DFT results

Crystal & Case & Method & Remark & Si 2p binding energy shift relative to the average inside the Si layer [eV] & Initial-state Si 2p core-level shift with respect to the average line position in the Si interior [eV] & Electronic relaxation contribution to the Si 2p BE shift from the average over interior atoms of the silicon layer [eV] \\
\hline
model structure 2 for the SiO$_{2}$-on-Si(001) system & Si atom (bonded to 4 Si at 2.35 to 2.36 Å; 9.2 Å into the Si from the interface) in a stack & PBEsol ΔSCF on HSE06 geometries & atoms' shifts narrowly missed their lab check; one small model of the interface; the frozen core made Si's shifts 12% too large in test molecules & 0.01 & 0.01 & 0.00 \\